CoAl2Te4 in P-3m1 was studied in r2SCAN+rVV10, where its shear modulus equals 18 GPa and its Young's modulus equals 45 GPa.